compound & case & method & remark & energy required to form a Ru vacancy [eV] & formation energy E$_{f}$ of the Ru self-interstitial defect [eV] \\
\hline
self-diffusion along the boundary of an hcp Ru (11$\bar{2}$3)[1$\bar{1}$00] symmetric tilt bicrystal & - & r2SCAN & this method missed its lab check & 1.62 & 1.73 \\
Ru self-diffusion along the coincidence interface of Ru(0001) with Ti(0001) & surface cell ratio 16:13, misorientation 13.9°, Ti strain ε1 = 2.2%, ε2 = 2.2% & RPBE & the same calculation in r2SCAN missed its lab check; an idealized interface; metastable, as the host can rebuild around the defect & 1.95 & 0.32 \\
Ru self-diffusion along the coincidence interface of Ru(0001) with β-Si3N4(0001) & 25:3 surface unit cells, twist angle 30°, in-plane strain in Si$_{3}$N$_{4}$ of 2.6% and 2.6% & PBEsol & the same calculation in r2SCAN missed its lab check; an idealized interface & 1.15 & 1.83 \\